- PmGaTeO6 in #163: r2SCAN (remark: 4f levels left out) E above hull 0.0 meV/atom, crystallographic density D_x 6.29 g cm⁻³, heat of formation with spin-orbit effects included -2.209 eV per atom
- Li2ZnFe(PO4)2 in #11: r²SCAN+U V/N 10 Å³/atom